Computed values

1. MnRh2O4 (Fd-3m): r2SCAN largest single-site spin moment (m_max) 4.377 Bohr magnetons
2. Ni20B6Sn3 (Fm-3m), Fe_Ni defect (3-fold site), 1 out of 20: PBEsol largest single-site spin moment (m_max) 0.005 Bohr magnetons
3. AlFeP2S6, sheet: LAK largest single-site spin moment (m_max) 2.988 Bohr magnetons
4. Ta3NbN4O4 (Cm), Mo substituting for Ta (site 1 of 3), 1 in 12: PBEsol (remark: doubtful: differences from other cells or methods may come from unequal k-meshes, smearings or other settings) largest single-site spin moment (m_max) 0.361 Bohr magnetons